Relaxed structures from a DFT study of N on Si's site at the C core of the basal 30° Shockley partial in SiC (P63mc)

They can include metastable forms and reference structures, such as a clean host or a free molecule. Learned potentials proposed many of the starting structures, and made any amorphous part.

The defect in the dipole's cell (C448NSi447, charge -1), relaxed in r2SCAN:
896
Lattice="19.1785 -20.1684 -0.681 18.2296 20.1684 0.7312 0 0 12.3107" pbc="T T T"
Si 20.813 -2.2 0.135
C 15.378 -0.328 0.084
Si 11.866 0.273 0.085
C 17.273 -17.957 0.19
Si 20.845 -17.338 0.193
C 20.893 -15.445 0.249
C 20.894 -5.354 0.244
Si 19.1 -4.728 0.23
C 19.047 -2.833 0.16
C 24.43 -2.801 0.187
Si 15.476 -2.217 0.191
Si 26.207 -2.139 0.198
C 15.555 -15.434 0.284
Si 19.119 -14.811 0.259
C 19.143 -12.914 0.291
C 24.504 -12.929 0.319
Si 15.586 -12.286 0.324
Si 20.929 -12.292 0.293
C 15.591 -10.401 0.323
C 20.933 -10.399 0.304
Si 17.368 -9.77 0.302
Si 22.715 -9.767 0.326
C 17.358 -7.877 0.285
C 22.705 -7.863 0.32
Si 15.577 -7.256 0.298
Si 20.917 -7.245 0.285
C 15.554 -5.371 0.271
Si 13.77 -4.747 0.308
Si 24.471 -4.698 0.28
C 13.725 -2.856 0.269
C 13.806 -12.902 0.363
C 10.257 -10.387 0.423
C 26.289 -10.406 0.389
Si 12.035 -9.766 0.373
C 12.029 -7.883 0.353
Si 10.25 -7.266 0.408
Si 26.284 -7.215 0.395
C 10.246 -5.39 0.409
C 26.279 -5.301 0.361
Si 10.245 -2.296 0.359
Si 28.072 -9.772 0.457
C 28.067 -7.858 0.481
Si 8.473 -4.756 0.476
Si 29.895 -4.7 0.545
C 8.477 -2.872 0.503
C 31.673 -5.351 0.597
C 29.939 -2.802 0.604
Si 5.019 -2.212 0.629
C 3.231 -2.839 0.653
Si 31.754 -2.192 0.689
C 5.135 -0.32 0.706
Si 8.692 0.277 0.666
C 31.88 -0.297 0.835
Si 3.361 0.31 0.753
Si 35.426 0.32 0.833
Si 30.143 0.344 0.909
C 3.436 2.2 0.871
C 8.863 2.139 1.043
C 30.203 2.242 1.025
Si 7.061 2.792 0.952
Si 33.744 2.845 0.96
C 7.095 4.688 1.008
Si 5.308 5.335 0.97
Si 7.115 7.855 1.047
Si 28.481 2.972 1.142
Si 10.704 5.302 1.145
Si 32.02 5.376 1.068
C 10.694 7.216 1.137
C 28.492 4.827 1.162
Si 26.711 5.422 1.24
C 26.71 7.298 1.23
Si 12.475 7.854 1.216
Si 28.488 7.909 1.17
C 12.466 9.755 1.222
Si 24.927 10.404 1.223
C 24.929 12.284 1.214
Si 12.473 12.922 1.25
C 24.998 2.252 1.316
C 12.504 4.689 1.276
C 23.183 4.752 1.323
Si 16.077 5.349 1.336
Si 21.404 5.373 1.345
C 16.053 7.246 1.29
C 21.385 7.264 1.31
Si 17.828 7.876 1.308
Si 23.155 7.898 1.284
C 17.819 9.765 1.293
C 23.151 9.777 1.263
Si 14.25 10.39 1.265
Si 19.597 10.4 1.291
C 14.254 12.291 1.283
C 19.603 12.293 1.295
Si 17.829 12.916 1.306
Si 23.161 12.918 1.26
C 17.853 14.805 1.335
C 23.179 14.802 1.286
Si 16.083 15.439 1.336
Si 21.416 15.438 1.327
Si 25.071 0.352 1.438
C 14.35 2.192 1.437
C 19.705 2.215 1.431
Si 12.536 2.79 1.376
Si 17.916 2.836 1.432
Si 23.222 2.865 1.373
C 17.866 4.726 1.364
C 16.133 17.334 1.397
Si 17.927 17.964 1.41
C 23.34 -0.298 1.528
Si 19.801 0.32 1.536
C 18.007 19.859 1.487
C 18.052 -0.321 1.576
Si 14.456 0.299 1.612
C 19.937 -17.96 1.717
Si 18.173 -17.331 1.737
C 16.386 -2.843 1.731
C 21.726 -2.823 1.697
Si 18.142 -2.209 1.687
Si 23.498 -2.183 1.691
C 12.682 -0.348 1.712
C 18.219 -15.44 1.793
Si 16.45 -14.805 1.823
Si 21.797 -14.818 1.799
C 21.821 -12.917 1.83
Si 18.254 -12.29 1.834
C 18.26 -10.401 1.84
Si 20.039 -9.769 1.84
C 14.693 -7.879 1.846
C 20.029 -7.872 1.826
Si 18.245 -7.252 1.817
C 18.221 -5.363 1.781
C 23.579 -5.336 1.822
Si 16.434 -4.736 1.792
Si 21.779 -4.719 1.777
C 27.206 -2.723 1.818
Si 12.826 -2.231 1.811
C 16.472 -12.912 1.854
Si 12.924 -12.272 1.912
Si 23.609 -12.297 1.855
C 12.927 -10.395 1.903
C 23.611 -10.398 1.873
Si 14.702 -9.768 1.866
Si 25.395 -9.764 1.919
C 25.387 -7.85 1.924
Si 12.911 -7.261 1.882
Si 23.596 -7.233 1.864
C 12.893 -5.378 1.865
Si 11.112 -4.754 1.939
Si 27.19 -4.657 1.906
Si 9.365 -9.768 1.97
C 9.363 -7.892 1.954
Si 7.59 -7.267 2.011
Si 28.965 -7.226 2.037
C 7.598 -5.393 2.027
C 11.072 -2.842 1.952
C 28.975 -5.319 2.053
Si 5.839 -4.742 2.095
Si 7.664 -2.25 2.099
Si 29.051 -2.16 2.144
Si 32.582 -4.723 2.159
C 5.876 -2.852 2.151
C 32.632 -2.825 2.226
Si 2.357 -2.207 2.203
C 7.817 -0.363 2.196
Si 34.433 -2.201 2.263
C 2.437 -0.313 2.271
Si 0.68 0.317 2.304
Si 6.033 0.288 2.272
Si 27.635 0.549 2.348
C 34.522 -0.306 2.36
Si 32.765 0.329 2.399
Si 4.351 2.816 2.432
C 29.274 -0.293 2.454
C 6.13 2.176 2.451
C 32.847 2.22 2.494
C 4.398 4.712 2.491
Si 31.095 2.862 2.565
C 9.799 4.655 2.648
C 31.127 4.751 2.613
Si 8.005 5.308 2.573
C 8.011 7.222 2.593
C 27.62 2.368 2.705
Si 9.787 2.738 2.651
Si 29.372 5.42 2.693
C 29.377 7.297 2.701
Si 9.795 7.848 2.665
C 9.788 9.755 2.687
Si 25.852 2.918 2.825
C 25.828 4.791 2.798
Si 13.397 5.331 2.815
Si 24.055 5.398 2.845
C 13.377 7.233 2.771
C 24.044 7.282 2.82
Si 15.155 7.866 2.818
Si 20.494 7.885 2.847
Si 25.819 7.906 2.775
C 15.145 9.76 2.81
C 20.487 9.771 2.828
C 25.816 9.779 2.753
Si 11.57 10.391 2.751
Si 16.926 10.395 2.83
Si 22.263 10.406 2.805
C 11.57 12.3 2.775
C 16.932 12.291 2.84
C 22.269 12.293 2.802
Si 15.153 12.915 2.83
Si 20.497 12.918 2.833
C 11.614 2.14 2.912
C 22.355 2.229 2.932
C 15.194 4.715 2.878
C 20.527 4.735 2.896
Si 18.745 5.361 2.895
C 18.722 7.255 2.854
C 15.178 14.808 2.86
C 20.518 14.803 2.86
Si 18.752 15.437 2.882
C 18.799 17.331 2.938
C 26.053 -0.248 2.991
Si 22.442 0.334 3.048
C 17.041 2.207 2.983
Si 15.242 2.825 2.962
Si 20.575 2.847 2.956
C 15.408 -0.332 3.142
C 20.695 -0.312 3.096
Si 17.148 0.311 3.096
C 19.044 -2.833 3.241
Si 20.809 -2.199 3.215
C 17.273 -17.957 3.267
Si 20.842 -17.336 3.271
C 20.891 -15.443 3.327
Si 19.118 -14.811 3.337
C 15.561 -5.374 3.346
C 20.893 -5.354 3.323
Si 19.099 -4.728 3.31
C 13.743 -2.865 3.334
C 24.446 -2.788 3.264
Si 15.488 -2.22 3.262
Si 26.235 -2.119 3.282
Si 11.794 0.254 3.301
C 15.555 -15.434 3.362
C 13.807 -12.902 3.44
C 19.142 -12.914 3.369
C 24.502 -12.926 3.396
Si 15.586 -12.287 3.4
Si 20.928 -12.292 3.371
C 15.592 -10.403 3.399
C 20.932 -10.4 3.382
Si 12.036 -9.771 3.45
Si 17.369 -9.771 3.38
Si 22.715 -9.767 3.405
C 12.033 -7.891 3.431
C 17.361 -7.879 3.361
C 22.704 -7.864 3.398
Si 15.581 -7.259 3.376
Si 20.916 -7.246 3.364
C 26.281 -5.301 3.437
Si 13.779 -4.755 3.384
Si 24.477 -4.692 3.358
C 10.256 -10.387 3.501
C 26.289 -10.406 3.468
Si 28.072 -9.773 3.536
Si 10.251 -7.283 3.481
Si 26.285 -7.215 3.473
C 10.247 -5.418 3.485
C 28.067 -7.858 3.559
Si 8.475 -4.789 3.57
Si 29.893 -4.701 3.627
C 8.475 -2.921 3.619
Si 10.228 -2.319 3.588
C 31.672 -5.351 3.675
C 3.218 -2.845 3.727
C 29.935 -2.804 3.694
Si 5 -2.22 3.708
Si 31.749 -2.188 3.773
C 5.074 -0.327 3.774
Si 3.33 0.309 3.825
Si 8.595 0.262 3.821
C 31.861 -0.293 3.931
Si 35.428 0.321 3.909
C 3.43 2.201 3.947
Si 30.104 0.352 4.004
Si 7.042 2.794 4.035
Si 33.744 2.846 4.037
Si 5.304 5.337 4.049
C 10.223 -0.51 4.139
C 8.82 2.139 4.103
C 30.206 2.24 4.109
C 7.085 4.692 4.085
Si 32.021 5.376 4.146
Si 7.113 7.855 4.126
Si 28.476 2.928 4.228
C 28.487 4.803 4.244
Si 10.701 5.295 4.219
C 10.693 7.211 4.215
Si 28.487 7.91 4.248
C 12.505 4.689 4.344
Si 26.713 5.416 4.318
C 26.71 7.295 4.307
Si 12.473 7.851 4.294
C 12.466 9.753 4.3
C 23.15 9.776 4.339
Si 14.249 10.389 4.343
Si 24.927 10.402 4.298
C 24.929 12.281 4.288
Si 12.472 12.921 4.328
Si 23.16 12.912 4.337
C 24.998 2.261 4.39
Si 12.536 2.794 4.441
Si 23.223 2.866 4.448
C 17.865 4.725 4.443
C 23.182 4.753 4.4
Si 16.076 5.348 4.415
Si 21.404 5.373 4.422
C 16.053 7.246 4.369
C 21.384 7.265 4.388
Si 17.828 7.876 4.386
Si 23.154 7.898 4.36
C 17.818 9.765 4.371
Si 19.598 10.4 4.368
C 14.253 12.291 4.36
C 19.604 12.292 4.372
Si 17.829 12.916 4.383
C 17.853 14.805 4.412
C 23.173 14.792 4.361
Si 16.083 15.438 4.414
Si 21.411 15.433 4.404
Si 25.111 0.369 4.499
C 14.359 2.193 4.505
C 19.704 2.215 4.511
Si 17.915 2.835 4.512
C 16.133 17.333 4.473
Si 17.926 17.964 4.487
C 23.361 -0.29 4.589
Si 19.793 0.32 4.619
C 18.006 19.859 4.562
C 18.038 -0.319 4.663
Si 14.532 0.299 4.671
C 19.936 -17.96 4.796
Si 18.172 -17.33 4.816
C 16.378 -2.84 4.816
C 21.731 -2.82 4.772
Si 18.137 -2.208 4.769
Si 23.503 -2.175 4.764
C 12.846 -0.363 4.76
C 18.218 -15.439 4.871
Si 16.449 -14.805 4.902
Si 21.795 -14.816 4.878
C 16.471 -12.911 4.932
C 21.819 -12.916 4.908
Si 18.254 -12.29 4.913
Si 23.609 -12.3 4.934
C 18.259 -10.401 4.919
Si 14.707 -9.775 4.944
Si 20.039 -9.77 4.918
C 14.705 -7.892 4.924
C 20.028 -7.872 4.905
Si 18.243 -7.252 4.896
Si 23.597 -7.233 4.94
C 12.927 -5.417 4.943
C 18.219 -5.363 4.86
C 23.581 -5.336 4.896
Si 16.431 -4.735 4.873
Si 21.781 -4.717 4.854
C 27.197 -2.733 4.899
Si 12.866 -2.257 4.882
Si 12.925 -12.272 4.989
C 12.929 -10.396 4.982
C 23.611 -10.4 4.952
Si 9.366 -9.768 5.05
Si 25.395 -9.765 4.997
C 9.365 -7.891 5.036
C 25.388 -7.85 5.002
Si 12.929 -7.282 4.959
Si 11.15 -4.835 5.013
Si 27.188 -4.66 4.984
C 11.168 -3.01 5.012
Si 7.586 -7.28 5.09
Si 28.965 -7.228 5.116
C 7.586 -5.417 5.106
C 28.973 -5.323 5.132
Si 5.828 -4.756 5.173
Si 32.584 -4.724 5.236
C 5.84 -2.874 5.227
Si 7.602 -2.251 5.175
Si 29.022 -2.149 5.223
C 7.611 -0.364 5.219
C 32.637 -2.828 5.302
Si 2.353 -2.208 5.283
Si 34.436 -2.201 5.34
C 2.426 -0.314 5.354
C 34.53 -0.306 5.436
Si 0.675 0.317 5.385
Si 5.931 0.287 5.361
C 29.162 -0.263 5.515
Si 32.778 0.33 5.469
C 6.105 2.179 5.53
Si 4.342 2.822 5.513
C 32.851 2.221 5.572
Si 31.099 2.864 5.639
C 4.392 4.716 5.569
Si 8.004 5.299 5.649
Si 9.792 2.72 5.712
C 9.797 4.642 5.721
C 31.128 4.752 5.69
C 8.009 7.215 5.671
Si 9.793 7.839 5.745
C 27.591 2.372 5.778
Si 29.373 5.422 5.762
C 13.374 7.228 5.85
C 29.378 7.298 5.776
C 9.788 9.749 5.766
C 25.816 9.779 5.831
Si 11.569 10.388 5.829
C 10.232 -0.52 5.864
Si 25.837 2.929 5.9
C 25.822 4.798 5.877
Si 13.39 5.324 5.894
Si 24.052 5.401 5.923
C 18.722 7.255 5.931
C 24.042 7.284 5.898
Si 15.153 7.864 5.896
Si 20.494 7.885 5.925
Si 25.818 7.906 5.852
C 15.144 9.758 5.888
C 20.486 9.77 5.906
Si 16.926 10.394 5.908
Si 22.263 10.403 5.883
C 11.569 12.298 5.853
C 16.932 12.29 5.918
C 22.268 12.289 5.88
Si 15.154 12.914 5.908
Si 20.497 12.916 5.911
C 15.179 14.806 5.938
C 20.517 14.801 5.939
C 25.947 -0.286 6.047
C 11.636 2.153 5.969
C 22.36 2.229 6.01
Si 15.233 2.823 6.041
Si 20.578 2.847 6.033
C 15.189 4.713 5.958
C 20.529 4.735 5.974
Si 18.746 5.361 5.972
Si 18.751 15.437 5.96
C 18.795 17.33 6.016
Si 22.455 0.335 6.117
Si 27.59 0.553 6.142
C 17.034 2.207 6.064
C 20.705 -0.312 6.17
Si 11.845 0.261 6.206
Si 17.136 0.312 6.195
C 17.272 -17.957 6.346
C 19.048 -2.833 6.318
C 24.43 -2.801 6.343
Si 20.813 -2.2 6.292
C 15.385 -0.326 6.254
Si 20.844 -17.336 6.351
C 15.554 -15.434 6.44
C 20.892 -15.444 6.406
Si 19.119 -14.811 6.416
C 19.143 -12.914 6.447
Si 20.929 -12.294 6.45
C 17.359 -7.877 6.441
Si 20.917 -7.246 6.442
C 15.556 -5.371 6.428
C 20.894 -5.354 6.4
Si 19.101 -4.728 6.387
Si 24.471 -4.698 6.436
C 13.731 -2.853 6.437
Si 15.48 -2.215 6.354
Si 26.207 -2.139 6.354
C 13.806 -12.902 6.519
C 24.505 -12.935 6.473
Si 15.586 -12.286 6.48
C 15.592 -10.402 6.481
C 20.933 -10.4 6.461
C 26.289 -10.41 6.546
Si 12.037 -9.771 6.53
Si 17.368 -9.771 6.458
Si 22.715 -9.768 6.483
C 12.034 -7.892 6.51
C 22.705 -7.864 6.476
Si 15.578 -7.256 6.454
C 26.279 -5.302 6.516
Si 13.772 -4.746 6.468
Si 10.232 -2.314 6.477
C 10.257 -10.39 6.58
Si 28.071 -9.774 6.613
C 28.066 -7.859 6.636
Si 10.254 -7.282 6.57
Si 26.284 -7.215 6.551
C 10.253 -5.417 6.572
Si 8.48 -4.796 6.627
C 8.492 -2.948 6.642
Si 29.895 -4.701 6.7
Si 8.626 0.19 6.726
C 31.673 -5.352 6.752
C 3.213 -2.848 6.806
C 29.94 -2.802 6.759
Si 4.997 -2.217 6.795
Si 31.755 -2.192 6.844
C 5.048 -0.33 6.884
Si 3.325 0.307 6.918
C 31.882 -0.297 6.99
Si 35.425 0.32 6.99
C 3.429 2.199 7.029
Si 30.144 0.344 7.065
Si 7.063 2.759 7.106
Si 33.743 2.845 7.116
Si 5.312 5.324 7.125
C 8.846 2.078 7.159
C 30.204 2.243 7.18
C 7.094 4.67 7.16
Si 32.02 5.376 7.224
Si 7.115 7.849 7.204
Si 28.481 2.972 7.297
C 28.492 4.827 7.318
Si 10.688 5.266 7.304
C 10.686 7.193 7.297
Si 28.488 7.907 7.326
C 12.496 4.68 7.428
Si 26.711 5.421 7.395
C 16.053 7.246 7.446
C 26.709 7.298 7.385
Si 12.469 7.844 7.372
Si 23.154 7.898 7.439
C 12.463 9.748 7.377
C 17.818 9.765 7.449
C 23.149 9.776 7.418
Si 14.247 10.387 7.42
Si 19.598 10.4 7.446
Si 24.927 10.401 7.379
C 14.253 12.289 7.438
C 24.928 12.278 7.371
Si 12.472 12.921 7.406
Si 23.158 12.908 7.416
C 23.169 14.782 7.442
C 24.998 2.252 7.472
Si 12.518 2.783 7.52
Si 23.223 2.865 7.529
C 17.865 4.726 7.52
C 23.183 4.752 7.479
Si 16.076 5.349 7.492
Si 21.404 5.373 7.5
C 21.384 7.264 7.466
Si 17.828 7.876 7.463
C 19.604 12.292 7.451
Si 17.829 12.915 7.461
C 17.853 14.804 7.491
Si 16.083 15.438 7.492
Si 21.411 15.432 7.483
Si 25.072 0.352 7.594
C 14.337 2.192 7.588
C 19.705 2.215 7.587
Si 17.915 2.837 7.588
C 16.132 17.333 7.553
Si 17.925 17.963 7.567
C 18.004 19.859 7.646
C 18.053 -0.321 7.737
C 23.341 -0.298 7.684
Si 19.801 0.32 7.694
Si 18.143 -2.209 7.845
Si 23.498 -2.183 7.847
Si 14.425 0.302 7.767
C 19.935 -17.961 7.875
Si 18.173 -17.33 7.893
C 18.218 -15.44 7.949
C 18.221 -5.363 7.937
Si 16.434 -4.735 7.949
Si 21.779 -4.719 7.933
C 16.386 -2.843 7.891
C 21.727 -2.823 7.853
C 12.623 -0.334 7.87
Si 16.45 -14.805 7.979
Si 21.804 -14.825 7.955
C 16.472 -12.912 8.01
C 21.824 -12.922 7.986
Si 18.254 -12.29 7.991
Si 23.613 -12.305 8.011
C 18.259 -10.401 7.996
C 23.612 -10.403 8.029
Si 14.7 -9.766 8.022
Si 20.039 -9.769 7.996
C 14.69 -7.875 8.002
C 20.028 -7.872 7.982
Si 12.907 -7.255 8.036
Si 18.244 -7.251 7.973
Si 23.597 -7.234 8.019
C 12.883 -5.367 8.021
C 23.58 -5.336 7.977
C 27.206 -2.723 7.973
Si 12.8 -2.216 7.968
Si 12.924 -12.272 8.069
C 12.927 -10.395 8.061
Si 9.364 -9.77 8.127
Si 25.395 -9.766 8.074
C 9.362 -7.897 8.113
C 25.387 -7.852 8.079
Si 11.097 -4.73 8.098
Si 27.19 -4.657 8.061
C 11.04 -2.797 8.107
C 7.717 -0.502 8.1
Si 7.588 -7.271 8.169
Si 28.965 -7.227 8.192
C 7.594 -5.403 8.185
C 28.975 -5.32 8.208
Si 5.829 -4.755 8.247
Si 7.632 -2.261 8.187
Si 32.582 -4.723 8.315
C 5.848 -2.889 8.3
Si 29.052 -2.16 8.3
C 32.632 -2.826 8.382
Si 2.355 -2.209 8.362
Si 34.434 -2.201 8.419
C 2.424 -0.315 8.442
Si 6.101 0.237 8.406
C 34.523 -0.306 8.518
Si 0.676 0.316 8.468
Si 27.635 0.549 8.503
C 29.275 -0.294 8.609
Si 32.765 0.329 8.556
C 6.147 2.146 8.607
Si 4.369 2.796 8.586
C 4.406 4.699 8.647
C 32.847 2.22 8.65
Si 31.095 2.862 8.721
Si 8.005 5.283 8.726
C 8.01 7.206 8.749
Si 9.755 2.634 8.808
C 9.779 4.592 8.818
C 31.127 4.751 8.769
Si 29.372 5.42 8.849
Si 9.791 7.839 8.82
C 9.787 9.749 8.842
C 27.621 2.368 8.86
C 13.376 7.228 8.925
C 29.377 7.297 8.857
Si 25.818 7.906 8.931
C 25.816 9.778 8.911
Si 11.568 10.387 8.906
C 11.569 12.297 8.93
Si 25.852 2.918 8.981
C 15.191 4.713 9.032
C 25.828 4.791 8.953
Si 13.393 5.325 8.967
Si 24.055 5.398 9.001
C 18.722 7.255 9.009
C 24.044 7.282 8.976
Si 15.154 7.864 8.972
Si 20.494 7.885 9.003
C 15.144 9.758 8.966
C 20.486 9.77 8.984
Si 16.926 10.394 8.985
Si 22.263 10.404 8.962
C 16.932 12.291 8.996
C 22.269 12.291 8.962
Si 15.153 12.914 8.986
Si 20.498 12.917 8.99
C 15.178 14.807 9.016
C 20.518 14.801 9.019
Si 18.752 15.437 9.039
C 26.054 -0.248 9.147
C 11.607 2.15 9.067
C 17.034 2.206 9.137
C 22.356 2.229 9.088
Si 15.234 2.823 9.114
Si 20.575 2.847 9.111
C 20.528 4.736 9.052
Si 18.745 5.361 9.05
C 18.796 17.329 9.096
Si 17.136 0.311 9.249
Si 22.443 0.334 9.204
C 15.387 -0.331 9.293
C 20.696 -0.312 9.251
C 17.273 -17.957 9.423
Si 20.848 -17.339 9.424
C 19.046 -2.833 9.397
C 24.447 -2.788 9.419
Si 15.476 -2.219 9.415
Si 20.81 -2.2 9.371
Si 26.235 -2.119 9.437
C 15.555 -15.434 9.517
C 20.894 -15.446 9.483
Si 19.12 -14.812 9.492
C 19.144 -12.915 9.524
Si 20.93 -12.294 9.525
C 20.933 -10.401 9.537
Si 17.368 -9.77 9.535
C 17.358 -7.877 9.517
Si 15.576 -7.254 9.531
Si 20.916 -7.246 9.519
C 15.555 -5.37 9.502
C 20.893 -5.354 9.479
Si 13.771 -4.744 9.537
Si 19.1 -4.728 9.465
Si 24.478 -4.692 9.513
C 13.727 -2.856 9.488
Si 11.713 0.298 9.488
C 13.807 -12.902 9.596
C 24.509 -12.94 9.551
Si 15.586 -12.285 9.556
C 15.591 -10.4 9.555
C 26.289 -10.41 9.622
Si 12.035 -9.766 9.605
Si 22.715 -9.768 9.56
C 12.029 -7.884 9.586
C 22.704 -7.865 9.553
Si 10.248 -7.272 9.635
Si 26.285 -7.215 9.627
C 10.239 -5.403 9.638
C 26.282 -5.302 9.592
C 10.256 -10.386 9.658
Si 28.071 -9.774 9.689
C 28.067 -7.859 9.713
Si 8.469 -4.77 9.721
Si 10.135 -2.193 9.742
C 31.672 -5.352 9.83
Si 29.893 -4.702 9.782
C 8.441 -2.903 9.753
C 29.935 -2.804 9.849
C 3.225 -2.843 9.885
Si 5.014 -2.216 9.854
Si 31.749 -2.188 9.929
C 5.108 -0.327 9.93
Si 3.356 0.306 9.978
C 31.861 -0.293 10.087
Si 35.428 0.32 10.068
C 3.438 2.198 10.103
Si 30.103 0.352 10.16
Si 7.068 2.738 10.185
Si 33.744 2.846 10.193
C 7.112 4.655 10.243
Si 5.318 5.317 10.203
C 30.206 2.24 10.264
Si 32.021 5.376 10.301
Si 7.116 7.85 10.28
N 8.78 0.455 10.411
C 8.856 1.978 10.358
Si 28.476 2.928 10.384
C 28.487 4.803 10.4
Si 10.696 5.28 10.369
C 10.691 7.202 10.365
Si 12.472 7.847 10.447
Si 28.488 7.91 10.404
C 24.929 12.283 10.449
C 10.029 -0.291 10.486
C 24.998 2.261 10.546
C 12.505 4.689 10.5
Si 26.713 5.416 10.474
C 16.053 7.245 10.523
C 21.385 7.265 10.543
C 26.71 7.295 10.463
Si 17.828 7.876 10.541
Si 23.155 7.898 10.516
C 12.464 9.75 10.454
C 17.818 9.765 10.526
C 23.15 9.777 10.496
Si 14.248 10.388 10.498
Si 19.597 10.4 10.524
Si 24.927 10.404 10.456
C 14.253 12.29 10.516
C 19.604 12.292 10.529
Si 12.472 12.921 10.483
Si 17.829 12.916 10.539
Si 23.16 12.913 10.498
C 23.176 14.791 10.526
Si 12.534 2.8 10.6
Si 23.224 2.866 10.604
C 17.864 4.724 10.597
C 23.182 4.753 10.556
Si 16.075 5.347 10.569
Si 21.405 5.373 10.577
C 17.854 14.805 10.569
Si 16.083 15.438 10.57
Si 21.416 15.435 10.561
C 16.134 17.333 10.63
Si 17.927 17.964 10.645
C 23.361 -0.29 10.744
Si 25.111 0.369 10.654
C 14.352 2.191 10.659
C 19.702 2.215 10.665
Si 17.912 2.834 10.666
C 18.007 19.858 10.726
C 18.034 -0.32 10.813
Si 14.502 0.295 10.817
Si 19.791 0.319 10.772
C 21.731 -2.821 10.928
Si 18.135 -2.208 10.921
Si 23.503 -2.175 10.919
C 12.796 -0.363 10.907
C 19.94 -17.962 10.951
Si 18.175 -17.332 10.97
C 18.22 -15.441 11.026
Si 21.797 -14.815 11.031
C 18.217 -5.362 11.015
Si 16.428 -4.734 11.026
Si 21.781 -4.718 11.009
C 16.374 -2.84 10.967
Si 12.841 -2.249 11.029
Si 16.45 -14.805 11.056
C 16.472 -12.911 11.087
C 21.821 -12.916 11.063
Si 12.925 -12.27 11.145
Si 18.254 -12.29 11.068
Si 23.612 -12.303 11.087
C 12.927 -10.392 11.138
C 18.259 -10.401 11.073
C 23.612 -10.402 11.105
Si 14.703 -9.77 11.099
Si 20.038 -9.769 11.073
C 14.697 -7.884 11.079
C 20.027 -7.872 11.059
Si 12.919 -7.268 11.113
Si 18.242 -7.251 11.05
Si 23.597 -7.233 11.095
C 12.909 -5.396 11.095
C 23.581 -5.337 11.051
Si 27.188 -4.66 11.139
C 11.12 -2.943 11.146
C 27.197 -2.733 11.054
Si 9.366 -9.763 11.205
Si 25.395 -9.765 11.151
C 9.364 -7.883 11.19
C 25.388 -7.85 11.156
Si 7.588 -7.266 11.247
Si 11.13 -4.79 11.154
Si 28.965 -7.228 11.27
C 7.593 -5.397 11.266
C 28.972 -5.323 11.287
Si 5.843 -4.732 11.325
Si 7.643 -2.172 11.287
Si 32.584 -4.724 11.391
C 5.872 -2.834 11.381
Si 2.364 -2.207 11.438
Si 29.022 -2.149 11.379
C 7.788 -0.198 11.378
C 32.637 -2.828 11.457
Si 34.436 -2.201 11.495
C 2.451 -0.313 11.513
Si 0.688 0.316 11.542
Si 6.005 0.331 11.466
C 34.529 -0.306 11.592
Si 32.777 0.33 11.624
C 29.161 -0.263 11.67
C 6.109 2.202 11.688
C 32.851 2.221 11.727
Si 4.344 2.828 11.664
C 4.395 4.718 11.725
Si 31.099 2.864 11.795
C 31.128 4.752 11.846
Si 8.012 5.299 11.804
C 8.011 7.215 11.826
C 27.591 2.372 11.934
Si 9.826 2.745 11.9
C 9.807 4.658 11.887
Si 29.373 5.423 11.918
C 29.378 7.298 11.931
Si 9.795 7.842 11.895
C 9.788 9.751 11.919
C 25.822 4.798 12.033
Si 13.394 5.326 12.049
C 13.375 7.23 12.004
Si 25.819 7.908 12.007
C 15.144 9.758 12.043
C 25.817 9.781 11.988
Si 11.57 10.39 11.984
Si 22.263 10.405 12.04
C 11.569 12.298 12.008
C 22.268 12.292 12.039
C 11.658 2.162 12.143
Si 25.837 2.929 12.055
C 15.19 4.712 12.112
C 20.529 4.735 12.129
Si 18.746 5.36 12.127
Si 24.052 5.401 12.078
C 18.722 7.255 12.086
C 24.043 7.285 12.053
Si 15.154 7.865 12.05
Si 20.494 7.885 12.08
C 20.487 9.77 12.062
Si 16.926 10.394 12.063
C 16.932 12.291 12.074
Si 15.154 12.915 12.063
Si 20.498 12.918 12.068
C 15.179 14.806 12.093
C 20.52 14.804 12.097
Si 18.754 15.438 12.116
C 10.245 -0.491 12.19
C 25.946 -0.286 12.203
C 17.034 2.206 12.218
C 22.359 2.229 12.164
Si 15.233 2.821 12.195
Si 20.577 2.846 12.188
C 18.802 17.332 12.173
C 20.704 -0.312 12.323
Si 17.133 0.311 12.342
Si 22.454 0.335 12.271
Si 27.589 0.553 12.297
